DFT results

compound & symmetry & system & functional & D(E) averaged from about 0.4 eV below to about 0.4 eV above E$_{F}$ [states/eV per atom] \\
\hline
Sc$_{3}$O & #193 & neutral vacancy on the oxygen sublattice, supercell of 24 atoms & mBEEF & 1.117 \\